First-principles data

ZnCo(PO4)(OH) [P-1] by a test of r2SCAN+U's magnetic order (no splitting calculated) → average altermagnetic spin splitting (HSE06) 0.000 eV
orthorhombic perovskite ytterbium chromite by a study of an altermagnet's splitting in HSE06 (with r2SCAN+U's k-mesh correction) (remark: from a coarse k-mesh) → average altermagnetic spin splitting (HSE06) 0.024 eV
MnSiN2 (manganese silicon nitride) [P41212, No. 92] by a study of an altermagnet's splitting in HSE06 (with r2SCAN's k-mesh correction) (remark: from a coarse k-mesh) → average altermagnetic spin splitting (HSE06) 0.099 eV
CrF4 [P21/c] by a test of r2SCAN+U's magnetic order (no splitting calculated) → average altermagnetic spin splitting (HSE06) 0.000 eV
CsAg2F5 [C2/c, No. 15] by a study of an altermagnet's splitting in HSE06 (with r2SCAN+rVV10's k-mesh correction) → average altermagnetic spin splitting (HSE06) 0.042 eV
wurtz-stannite Cu2FeSiS4 by a test of r2SCAN's magnetic order (no splitting calculated) → average altermagnetic spin splitting (HSE06) 0.000 eV
orthorhombic perovskite CaVO3 by a test of r2SCAN's magnetic order (no splitting calculated) → average altermagnetic spin splitting (HSE06) 0.000 eV
FePdF5 [C2221, No. 20] by a study of an altermagnet's splitting in HSE06 (with r2SCAN+U's k-mesh correction) → average altermagnetic spin splitting (HSE06) 0.050 eV
Ba2NiH5 [Pmn21, No. 31] by a test of r2SCAN's magnetic order (no splitting calculated) → average altermagnetic spin splitting (HSE06) 0.000 eV
CuRhO(AsO4) [C2/c] by a study of an altermagnet's splitting in HSE06 (with r2SCAN's k-mesh correction) → average altermagnetic spin splitting (HSE06) 0.028 eV
NaMnCl3 [Pnma] by a study of an altermagnet's splitting in HSE06 (with r2SCAN+U's k-mesh correction) (remark: from a coarse k-mesh) → average altermagnetic spin splitting (HSE06) 0.011 eV
AgO2 [R-3m, No. 166] by a test of r2SCAN's magnetic order (no splitting calculated) → average altermagnetic spin splitting (HSE06) 0.000 eV
MnF4 (manganese tetrafluoride) [Cmce, No. 64] by a study of an altermagnet's splitting in HSE06 (with r2SCAN+rVV10's k-mesh correction) (remark: from a coarse k-mesh) → average altermagnetic spin splitting (HSE06) 0.025 eV
Mn2CrBrCl5 [Pmn21] by a study of an altermagnet's splitting in HSE06 (with r2SCAN+U+rVV10's k-mesh correction) → average altermagnetic spin splitting (HSE06) 0.145 eV
CuPdF4 [Cc, No. 9] by a study of an altermagnet's splitting in HSE06 (with r2SCAN's k-mesh correction) (remark: from a coarse k-mesh) → average altermagnetic spin splitting (HSE06) 0.072 eV
CsCu2F5 [I41md, No. 109] by a study of an altermagnet's splitting in HSE06 (with r2SCAN+rVV10's k-mesh correction) (remark: from a coarse k-mesh) → average altermagnetic spin splitting (HSE06) 0.057 eV